Formula  Symmetry  System  Theory  Remark  Result
HfZrO4 (HZO)  Pc  O vacancy paired with a substitutional La impurity at the Hf site, polar orthorhombic, layer-by-layer Hf/Zr ordering on (001), defect charge +1, O site (nearest neighbors: 2 Hf at 2.04–2.13 Å, 1 Zr at 2.17 Å)  r²SCAN  -  Bader charge of O (one atom 2.4 Å from the defect's centre) -1.32 e; Bader charge of O (mean over 2 atoms 2.5 Å from the defect's centre) -1.35 e; Bader charge of O (one atom 2.7 Å from the defect's centre) -1.30 e; Bader charge of O (one atom 2.8 Å from the defect's centre) -1.32 e; Bader charge of O (one atom 2.9 Å from the defect's centre) -1.34 e; Bader charge of Hf (one atom 3.0 Å from the defect's centre) 2.60 e
hydroxyl-covered m-HfO2(-111) with terminal OH at 2.3/nm², bridging OH at 2.3/nm² and H2O at 2.3/nm²  -  surface O atom (bonded to H and Hf, and to Ga of the adsorbate; level with the adsorbate-free surface's top heavy atom) beside the adsorbed product of the step O-H* + GaMe3 → O-GaMe2* + CH4, adsorbed at a surface density of 0.76 × 10¹⁴ per cm²  r²SCAN on r²SCAN+rVV10 geometries  the product may have lower forms  Bader charge of O (ground state) -1.32 e; Bader charge of O (with the core hole, counting its charge) -0.84 e
an extra O atom in amorphous Ni60Nb40  -  in one cell, at the highest saddle of the easiest endless path, with nearby atoms Ni 1.89, Nb 2.02, Nb 2.03, Ni 2.17, Nb 2.29, Nb 2.57 Å away  r²SCAN  a learned potential made the glass  Bader charge of O -1.24 e; rough partial volume of O 7.5 Å³; largest displacement of a host atom (one of Ni) 0.48 Å
TaN(001)/a-SiO2/TaN(001) MIM structure with 4.0 added oxygen atoms per nm²  -  added O atom (bonded to 4 Ta at 2.04 to 2.10 Å; 3.3 Å into the electrode from the electrode's outer plane) at interstitial O (3.3 Å into the electrode from the electrode's outer plane) in a stack  r²SCAN  one small model of the interface; includes a wider rearrangement of the stack  Bader charge of O (ground state) -1.29 e